## PrBiCu2O2Se2 [P4mm]
r²SCAN results
average QTAIM atomic volume of Pr: 17.8 Å³
average QTAIM atomic volume of Bi: 19.3 Å³
average QTAIM atomic volume of Cu: 13.4 Å³
average QTAIM atomic volume of O: 12.8 Å³
average QTAIM atomic volume of Se: 25.6 Å³

## BiMnInO6 [P-31c]
r2SCAN+U results
average QTAIM atomic volume of Bi: 12.5 Å³
average QTAIM atomic volume of Mn: 6.6 Å³
average QTAIM atomic volume of In: 12.0 Å³
average QTAIM atomic volume of O: 12.6 Å³

## NpBPO [Pmc21]
r²SCAN results
average QTAIM atomic volume of Np: 22.8 Å³
average QTAIM atomic volume of B: 6.6 Å³
average QTAIM atomic volume of P: 24.2 Å³
average QTAIM atomic volume of O: 13.4 Å³

## La6AgSe5 [C2/m]
r2SCAN+rVV10 results
average QTAIM atomic volume of Ag: 36.0 Å³
average QTAIM atomic volume of La: 23.8 Å³
average QTAIM atomic volume of Se: 32.8 Å³